First-principles data

VS2 [P63mc]; optB86b-vdW (remark: not the ground state; doubtful); density of states within about 0.2 eV of the Fermi level 0.793 states/eV per atom
tetragonal MgTi2Zr [P4mm, no. 99]; r²SCAN-L; density of states within about 0.2 eV of the Fermi level 0.866 states/eV per atom
W5Ru3 [Cmmm]; optB88-vdW; density of states within about 0.2 eV of the Fermi level 0.589 states/eV per atom
orthorhombic BaSrPt2Ga2Sn4 [Amm2, no. 38]; HSE06; density of states within about 0.2 eV of the Fermi level 0.275 states/eV per atom
CoNiCuAl2 [P3m1], +3% shear strain between [0001] and [1-100]; PBEsol; density of states within about 0.2 eV of the Fermi level 0.570 states/eV per atom; energy relative to the unstrained cell 1.825 meV/atom; shear stress 1.522 GPa
orthorhombic TiGe [Pnma, no. 62], lattice fixed to that of TiSi; HSE06; density of states within about 0.2 eV of the Fermi level 0.170 states/eV per atom
CaPtAsN [P4/nmm]; BEEF-vdW; density of states within about 0.2 eV of the Fermi level 0.480 states/eV per atom
hexagonal TiAuZn [P6_3/mmc, no. 194]; r²SCAN; density of states within about 0.2 eV of the Fermi level 0.570 states/eV per atom; Drude plasma energy (mean over directions) 3.970 eV; Drude plasma energy (in the basal plane) 3.108 eV; Drude plasma energy (along c) 5.288 eV; resistivity times mean free path, ρλ (mean over directions) 13.98 10⁻¹⁶ Ω m²; resistivity times mean free path, ρλ (in the basal plane) 21.47 10⁻¹⁶ Ω m²
cubic BaSrZn [F-43m, no. 216]; rev-vdW-DF2; density of states within about 0.2 eV of the Fermi level 1.427 states/eV per atom; mean Fermi velocity 2.950 10⁵ m/s
tetragonal NbMo7 [I4/mmm, no. 139]; MS2; density of states within about 0.2 eV of the Fermi level 0.557 states/eV per atom
Mo2IrSi3 [P4/mmm]; HSEsol; density of states within about 0.2 eV of the Fermi level 0.511 states/eV per atom
cubic MgZrAuAg [F-43m, no. 216]; PBEsol+SOC; density of states within about 0.2 eV of the Fermi level 0.469 states/eV per atom; mean Fermi velocity 4.578 10⁵ m/s; shear modulus (Hill average) 38.95 GPa; Young's modulus (Hill average) 105.3 GPa; elastic constant C11 145.8 GPa; elastic constant C12 105.6 GPa
hexagonal TiSe (titanium(II) selenide) [P-6m2, no. 187], lattice fixed to that of TiS; HSE06; density of states within about 0.2 eV of the Fermi level 0.108 states/eV per atom
trigonal ZrWSSe3 [P3m1, no. 156]; rev-vdW-DF2; density of states within about 0.2 eV of the Fermi level 0.297 states/eV per atom
tetragonal Sc2TiInO [P4/mmm, no. 123], lattice fixed to that of Sc2TiAlO; LDA; density of states within about 0.2 eV of the Fermi level 0.792 states/eV per atom; largest spin moment on one atom 0.000 μB
tetragonal LaRuIn5 [P4/mmm, no. 123]; HSE06; density of states within about 0.2 eV of the Fermi level 0.304 states/eV per atom; shear modulus (Hill average) 46.23 GPa; Young's modulus (Hill average) 115.1 GPa; elastic constant C11 140.8 GPa; elastic constant C12 37.67 GPa; elastic constant C13 48.05 GPa